crystal, case, method, remark, forward intrinsic coercive field (maximum-slope estimate from the switching path) [MV/cm], "E_c,int from the path's maximum slope, backward direction [MV/cm]"
polar o-Hf0.5Zr0.5O2 co-doped on the cation sublattice with Mg (6.25%) and Ta (12.5%), "cell relaxed to zero stress, single Hf13Zr13Ta4Mg2O64 SQS, all units switched together through Pbcm, oxygen penetrating the cation planes", r²SCAN+rVV10, this method missed its lab check; real films switch at far lower fields, 15.8, 17.1
polar orthorhombic (Pca21) HfO2 with Ca on 6.25% of the cation sites and compensating vacancies on 3.12% of the O sites, "(001) film, +2% biaxial strain, Hf30Ca2O62 SQS cell, homogeneous polarization switching via the tetragonal phase", LDA, the same calculation in r2SCAN+rVV10 missed its lab check; real films switch at far lower fields, 12.3, 45.7
polar o-Hf0.5Zr0.5O2 co-doped on the cation sublattice with Y (6.25%) and Ta (6.25%), "(001) film, 0% biaxial strain, Hf14Zr14Y2Ta2O64 SQS cell, homogeneous polarization switching with polar and spacer layers interchanged", PBEsol, the same calculation in r2SCAN+rVV10 missed its lab check; real films switch at far lower fields, 12.1, 11.5
wurtzite GaN with P on 2.08% of the anion sites, "stress-free, Ga48PN47 cell, uniform polarization reversal through the layered hexagonal structure", LDA, the same calculation in r2SCAN+rVV10 missed its lab check; real films switch at far lower fields, 39.9, 39.8
polar orthorhombic (Pca21) Hf0.5Zr0.5O2 with Zn on 3.12% of the cation sites and compensating vacancies on 1.56% of the O sites, "(001) film, +2% biaxial strain, Zr16Hf15ZnO63 SQS cell, homogeneous polarization switching with polar and spacer layers interchanged", r²SCAN+rVV10, this method missed its lab check; the path passes a structure below both polar states; real films switch at far lower fields, 22.3, 21.7
wurtzite-structure GaN containing 12.5 at.% lithium and 25 at.% hafnium relative to total cations, "stress-free, single Ga30Hf12Li6N48 special quasirandom structure, collective polarization reversal through the hexagonal-BN-like intermediate", PBEsol, the same calculation in r2SCAN+rVV10 missed its lab check; real films switch at far lower fields, 12.2, 13.1
wurtzite-structure AlN containing 16.7 at.% magnesium and 16.7 at.% silicon relative to total cations, "(0001) film, +3% biaxial strain, Al32Mg8Si8N48 SQS cell, homogeneous polarization switching via the h-BN-like structure", r2SCAN, the same calculation in r2SCAN+rVV10 missed its lab check; real films switch at far lower fields, 26.9, 26.8
"HfO2:Sn (Pca2₁, Sn on 6.25% of cation sites)", "biaxially strained (+2%) (001) film, single Hf30Sn2O64 SQS, coherent polarization reversal, O-crossing path through Pbcm (cation planes traversed)", PBEsol, the same calculation in r2SCAN+rVV10 missed its lab check; real films switch at far lower fields, 16.8, 16.8
polar orthorhombic (Pca21) Hf0.75Zr0.25O2 with La on 6.25% of the cation sites and compensating vacancies on 1.56% of the O sites, "stress-free, one quasi-random Hf23Zr7La2O63 cell, uniform polarization reversal with oxygen crossing the cation planes, through Pbcm", r2SCAN, the same calculation in r2SCAN+rVV10 missed its lab check; real films switch at far lower fields, 17.9, 17.5
wurtzite ZnO with Li on 16.7% of the cation sites and Ga on 16.7% of the cation sites, "stress-free, one quasi-random Zn32Li8Ga8O48 cell, uniform polarization reversal through the layered hexagonal structure", PBEsol, the same calculation in r2SCAN+rVV10 missed its lab check; real films switch at far lower fields, 14.5, 14.9
wurtzite GaN with Be on 25% of the cation sites and Sn on 25% of the cation sites, "stress-free, one quasi-random Ga24Be12Sn12N48 cell, uniform polarization reversal through the layered hexagonal structure", PBEsol, the same calculation in r2SCAN+rVV10 missed its lab check; real films switch at far lower fields, 30.1, 29.3
"ZrO2:Ce (Pca2₁, Ce on 6.25% of cation sites)", "(111) film, +1% biaxial strain, Zr30Ce2O64 SQS cell, homogeneous polarization switching with polar and spacer layers interchanged", r2SCAN, the same calculation in r2SCAN+rVV10 missed its lab check; real films switch at far lower fields, 7.6, 7.7